Q: What does r2SCAN+U with independent particles and HSE06's gap, at 589 nm give for TiNiCu2O4 (P2/m, #10) (gap: HSE06, wavelength: 589, thickness: 500)?
A: The refractive index at 589 nm (for photon energies below the direct gap) is 2.83 and the double refraction at 589 nm (if that is longer than the direct-gap wavelength) is 0.196.

Q: What does r2SCAN with independent particles and HSE06's gap, at 589 nm give for zinc-blende silicon carbide (gap: HSE06, wavelength: 589, thickness: 500)?
A: The refractive index at 589 nm (for photon energies below the direct gap) is 2.53 and the double refraction at 589 nm (if that is longer than the direct-gap wavelength) is 0.000.

Q: What does r2SCAN with independent particles and HSE06's gap, at 589 nm give for cubic BAs (F-43m) (gap: HSE06, wavelength: 589, thickness: 500)?
A: The refractive index at 589 nm (for photon energies below the direct gap) is 3.06 and the double refraction at 589 nm (if that is longer than the direct-gap wavelength) is 0.000.

Q: What does r2SCAN with independent particles and HSE06's gap, at 589 nm give for Sn7Ti6O26 (C2/c, #15) (gap: HSE06, wavelength: 589, thickness: 500)?
A: The refractive index at 589 nm (for photon energies below the direct gap) is 2.20 and the double refraction at 589 nm (if that is longer than the direct-gap wavelength) is 0.047.

Q: What does r2SCAN with independent particles and HSE06's gap, at 589 nm give for Sn5AlYCa2Sr3O18 (P2_1/m, #11) (gap: HSE06, wavelength: 589, thickness: 500)?
A: The refractive index at 589 nm (for photon energies below the direct gap) is 1.95 and the double refraction at 589 nm (if that is longer than the direct-gap wavelength) is 0.062.

Q: What does r2SCAN with independent particles and G0W0's gap, at 589 nm give for Ta2O3Br3 (Amm2, #38) (gap: G0W0, wavelength: 589, thickness: 500)?
A: The refractive index at 589 nm (for photon energies below the direct gap) is 1.95 and the double refraction at 589 nm (if that is longer than the direct-gap wavelength) is 0.185.

Q: What does r2SCAN with independent particles and HSE06's gap, at 589 nm give for lithium oxalate (Li2C2O4) (P2_1/c, #14) (gap: HSE06, wavelength: 589, thickness: 500)?
A: The refractive index at 589 nm (for photon energies below the direct gap) is 1.66 and the double refraction at 589 nm (if that is longer than the direct-gap wavelength) is 0.227.

Task: estimate the r2SCAN with independent particles and HSE06's gap, at 589 nm result for TaBi2YBa4O12 (P2/m, #10) (gap: HSE06, wavelength: 589, thickness: 500).
Answer: refractive index at 589 nm (for photon energies below the direct gap) 2.30 and double refraction at 589 nm (if that is longer than the direct-gap wavelength) 0.345

Task: estimate the r2SCAN with independent particles and HSE06's gap, at 589 nm result for cubic scandium oxide (gap: HSE06, wavelength: 589, thickness: 500).
Answer: refractive index at 589 nm (for photon energies below the direct gap) 2.01 and double refraction at 589 nm (if that is longer than the direct-gap wavelength) 0.000

Q: What does r2SCAN with independent particles and HSE06's gap, at 589 nm give for Hg5S4O14 (C2, #5) (gap: HSE06, wavelength: 589, thickness: 500)?
A: The refractive index at 589 nm (for photon energies below the direct gap) is 2.06 and the double refraction at 589 nm (if that is longer than the direct-gap wavelength) is 0.666.

Q: What does an independent-particle absorption spectrum (r2SCAN, shifted to HSE06's gap) give for InScCdO4 (Pnma, #62)?
A: The refractive index at 589 nm (for photon energies below the direct gap) is 2.15, the computed energy of the absorption threshold above the fundamental gap is 0.59 eV, the Δn at 589 nm is 0.085 and the n(589 nm) is 2.15.

Q: What does r2SCAN with independent particles and r2SCANh's gap, at 589 nm give for Ti2CaO5 (Pbam, #55) (gap: own, wavelength: 589, thickness: 500)?
A: The refractive index at 589 nm (for photon energies below the direct gap) is 2.22 and the double refraction at 589 nm (if that is longer than the direct-gap wavelength) is 0.199.